Zn6K2O7 (Pnnm, #58) | HSE06, without spin-orbit coupling | calculated bandgap of the photodiode absorber: 2.54 eV
AlAsO3 (R-3) | PBE0 | calculated smallest direct band-gap energy Eg,dir: 6.90 eV | density: 3.43 g/cc | energy relative to competing phases: -6 meV per atom
chalcopyrite ZnGeP2 (I-42d) | r²SCANh | total magnetic moment per atom: 0.00 μ_B/atom
SrZrSe3 (Pnma) | HSE06 | calculated energy band gap: 0.83 eV
Rh7Ru3 (P-6m2, #187) | r²SCAN | density: 12.44 g/cc | energy relative to competing phases: 9 meV per atom | cohesive energy: 5.69 eV atom⁻¹ | DOS at EF: 1.13 per eV per atom
Cu2MgSiSe4 (Pmn21) | r²SCANh | total magnetic moment per atom: 0.00 μ_B/atom
TiO2 (Imma, #74) | r²SCAN | density: 4.25 g/cc | cohesive energy: 6.77 eV atom⁻¹ [experimental value: TiO2 (phase not stated): cohesive energy 458 kcal/mol, or 6.62 eV per atom (experimental atomization energy); TiO2 (rutile, P42/mnm): density 4245 kg/m³ (calculated from lattice parameters)]
Ba2OTe (P4/nmm) | TASK | calculated direct–fundamental bandgap difference (TASK): 0.00 eV
Mg2BaP2 (P-3m1, #164) | full matrix elements in PBEsol, on HSE06's bands | μn computed using full matrix elements: 79 cm²/(V s) | μh from full matrix elements: 43 cm²/(V s)
RbGe3As3 (Pnma, #62) | r²SCAN+rVV10 | maximum directional lattice thermal conductivity at 300 K from the Boltzmann transport equation with r2SCAN: 5.69 W/(m K)
ZnZr3O (Cmcm, #63) | r²SCAN | ΔEf: -1.33 eV atom⁻¹
MoI3 (P63/mcm, #193), (10-10) surface | r²SCAN+U+rVV10 | ionization potential: 6.22 eV
GaZr6C4 (Cmcm, #63) | r²SCAN, quasi-harmonic to first order | direction-averaged linear expansion coefficient αL(300 K) computed with the r2SCAN functional: 6.04 ppm/°C | mean αL (r²SCAN, 300–1000 K): 6.9 ppm/°C | mode-averaged Grüneisen parameter at 300 K calculated with the r²SCAN functional: 1.40 | thermal pressure coefficient αK_T at 300 K calculated with r²SCAN: 3.11 MPa/K
paralaurionite (PbOHCl) | HSE06 | calculated smallest direct band-gap energy Eg,dir: 3.82 eV
BiSr4AsO (I4mm, #107) | DD-r²SCANH with spin-orbit coupling | calculated energy band gap: 1.61 eV
Ti2Sc2O7 (Fd-3m, #227) | r²SCAN | total magnetic moment per atom: 0.00 μ_B/atom